First-principles data

Q: What does PET-MAD-S 1.6 (machine-learned potential) give for orthorhombic SiSn in Pmm2, No. 25?
A: The volume is 27 Å³/atom.

Task: estimate the hybrid DFT (HSE06) result for In2Al3P4Sb in R3m (+2% biaxial strain in the (11-20) plane, other dimensions held) (remark: without LO-TO splitting).
Answer: highest phonon wavenumber at q = 0 (without LO–TO splitting) 432 cm-1

Q: What does r²SCAN+rVV10 give for cubic NbFeCoSi in F-43m, No. 216?
A: The DOS near EF (about ±0.2 eV) is 0.221 states/eV per atom, the avg. Fermi velocity vF is 2.792 10⁵ m/s, the DOS spin polarization near EF is 96.58 % and the maximum local spin moment is 1.251 μB.

Q: What does HISS give for cubic HfNi4Au in F-43m, No. 216?
A: The computed energy gap is 0.0 eV.

Q: What does rVV10 give for trigonal Hf3Pt2SSe9 in P3m1, No. 156 (-1% axial strain in the [1-100] direction)?
A: The volume is 24 Å³/atom.

Task: estimate the DFT (PBEsol) result for orthorhombic CaSc2O4 in Cmcm, No. 63 (remark: without LO-TO splitting).
Answer: highest phonon wavenumber at q = 0 (without LO–TO splitting) 668 cm-1

Task: estimate the DFT (r2SCAN) result for orthorhombic InAl2N3 in Imm2, No. 44 ((010) biaxial strain, ε = +0.5%).
Answer: maximum distance from In to its first-shell neighbors 2.175 Å and strain perpendicular to the (010) plane -0.269 %

Q: What does DFT (r2SCAN) give for hexagonal NaYO2 in P63/mmc, No. 194 (+1% axial strain in the [11-20] direction)?
A: The cell parameter a is 3.393 Å, the c-axis length is 11.24 Å, the crystal density is 4.237 g/cm³, the mean NN distance is 2.344 Å, the shortest O–neighbor distance in the first coordination shell is 2.280 Å and the maximum distance from O to its first-shell neighbors is 2.572 Å.

Q: What does DFT (LDA) give for tetragonal K4Na4SOSe2 in I4mm, No. 107 (remark: doubtful: it includes the strain energy of another functional's geometry)?
A: The formation enthalpy is -1.1 eV per atom.

Q: What does DFT (r2SCAN) give for ZnCu2SiS4 in Pmn21?
A: The formation enthalpy is -0.7 eV per atom.

Q: What does DFT (PBEsol) give for tetragonal Pt2CuAl in P4/mmm, No. 123?
A: The resistivity ρ at 300 K is 11 micro-ohm cm.

Task: estimate the AM05 result for tetragonal Ni5AlAs in P4/mmm, No. 123.
Answer: computed energy gap 0.0 eV